Crystal & Symmetry & Theory & Remark & Magnetic moment per atom [μ_B/atom] \\
\hline
V$_{4}$MoO$_{13}$ & #1 & r²SCAN & - & 0.00 \\
NaBaPb3 & I4mm & r²SCAN & - & 0.00 \\
InNbWO$_{6}$ & #74 & r²SCAN & - & 0.00 \\
MoP$_{2}$ & #194 & r²SCAN & - & 0.00 \\
Ta$_{4}$SiTe$_{4}$ & #124 & r²SCAN+rVV10 & - & 0.00 \\
Li$_{2}$BeGeO$_{4}$ & #7 & r²SCAN & - & 0.00 \\
ordered Rb$_{0.5}$Na$_{0.5}$PO$_{3}$ & #1 & r²SCAN+rVV10 & - & 0.00 \\
YNiCu$_{4}$ & #187 & r²SCAN+rVV10 & - & 0.00 \\
GaCl & #63 & rev-vdW-DF2 & - & 0.00 \\
HfWSi & Pnma & r²SCAN & - & 0.00 \\
BaNd$_{2}$ZnO$_{5}$ & #140 & r²SCAN & 4f moments left out & 0.00 \\
LuNiCd7 & Cmcm & r²SCAN & - & 0.00 \\
CuZnTlP$_{4}$ & #119 & r²SCAN+rVV10 & - & 0.00 \\
Sr$_{3}$Sb$_{2}$O$_{2}$Te$_{4}$ & #12 & r²SCAN+rVV10 & - & 0.00 \\
rock salt LuTe & #225 & r²SCAN+rVV10 & - & 0.00 \\
PdAl5 & I4/mcm & r²SCAN & - & 0.00 \\
defect wurtzite C$_{2}$HN$_{3}$ & - & PBEsol & - & 0.00 \\
CdAl$_{2}$Se$_{4}$ & #227 & r²SCAN+rVV10 & - & 0.00 \\
K$_{4}$Po$_{3}$ & #166 & r²SCAN+rVV10 & - & 0.00 \\
BeP$_{2}$O$_{6}$ & #1 & r²SCAN+rVV10 & - & 0.00 \\
NaYSnF$_{6}$ & #143 & r²SCAN & - & 0.00 \\
Heusler Fe$_{2}$TiSn & - & r²SCAN & - & 0.00 \\
CsInBr$_{4}$ & #62 & r²SCAN+rVV10 & - & 0.00 \\
VO & #59 & r²SCANh & - & 0.00 \\
alpha-Na$_{2}$Si$_{2}$O$_{5}$ & - & r²SCAN+rVV10 & - & 0.00 \\
OsLa$_{4}$I$_{4}$ & C2/c & r²SCAN & - & 0.00 \\
TlAgSe & #62 & HSE06 & - & 0.00 \\
ThTe$_{3}$ & #63 & optB88-vdW & - & 0.00 \\
SrZr2N3 & P-3m1 & r²SCAN+rVV10 & - & 0.00 \\
LaSiP$_{3}$ & #14 & r²SCAN & - & 0.00 \\
KPd$_{2}$H$_{4}$ & #139 & r²SCAN+rVV10 & - & 0.00 \\
DyReSi$_{2}$ & #63 & r²SCAN & 4f moments left out & 0.00 \\